Calculated properties

revTPSS predicts that PdPtSi2 [Pmc2_1] (+1% uniaxial deformation along [001]) has an average DOS within approximately ±0.2 eV of the Fermi level of 0.245 states/eV per atom. r²SCAN gives NbSi2Ta [R-3m] (pressure: 10 GPa) an average DOS within approximately ±0.2 eV of the Fermi level of 0.548 states/eV per atom. GGA-PBEsol gives Ge3Ni3PtSi [Pm] (-1% equibiaxial strain in (001)) an average DOS within approximately ±0.2 eV of the Fermi level of 0.315 states/eV per atom, a strain energy of 2.514 meV per atom and an average of the two in-plane principal stresses (tension taken as positive) of -2.650 GPa. RPBE+U predicts that HfO4W [I-4m2] has an average DOS within approximately ±0.2 eV of the Fermi level of 0.428 states/eV per atom. GGA-PBE predicts that Heusler Ag2InLi has an average DOS within approximately ±0.2 eV of the Fermi level of 0.270 states/eV per atom and a mean Fermi speed of 12.66 10⁵ m/s. SCAN gives CsCl-type AuLu an average DOS within approximately ±0.2 eV of the Fermi level of 0.429 states/eV per atom and a mean Fermi speed of 8.254 10⁵ m/s. GGA-PBE predicts that CoRuSi4 [R-3m] has an average DOS within approximately ±0.2 eV of the Fermi level of 0.328 states/eV per atom. GGA-PBE predicts that SrSn2Si2 [P-3m1] (+2.25% uniaxial strain along [0001]) (remark: doubtful) has an average DOS within approximately ±0.2 eV of the Fermi level of 0.275 states/eV per atom. LDA gives PtPd2NiSi4 [Pm] (-0.75% biaxial strain in the (001) plane) an average DOS within approximately ±0.2 eV of the Fermi level of 0.301 states/eV per atom, a strain energy of 1.262 meV per atom and an average of the two in-plane principal stresses (tension taken as positive) of -2.006 GPa. GGA-PBE predicts that CsCl-type InPd has an average DOS within approximately ±0.2 eV of the Fermi level of 0.382 states/eV per atom, a mean Fermi speed of 9.308 10⁵ m/s, a G_VRH of 27.92 GPa, a Hill-averaged Young's modulus of 77.42 GPa, an elastic tensor component C11 of 132.1 GPa and an elastic tensor component C12 of 104.4 GPa. GGA-PBE gives CN2Ti3 [P-3m1] (under +4.5% shear between [0001] and [11-20]) an average DOS within approximately ±0.2 eV of the Fermi level of 0.387 states/eV per atom, a strain energy of 12.38 meV per atom and a shearing stress of 9.001 GPa. LDA gives niobium nitride [P6_3mc] an average DOS within approximately ±0.2 eV of the Fermi level of 0.299 states/eV per atom and a mean Fermi speed of 3.239 10⁵ m/s.